LDA run on Co3Pt2Ni3 (P-4m2), -1.6% biaxial strain in the (001) plane finished: net spin moment = 0.86 μ_B/atom
PBE+D3(BJ) run on V2Se3Te (P3m1) finished: net spin moment = 0.23 μ_B/atom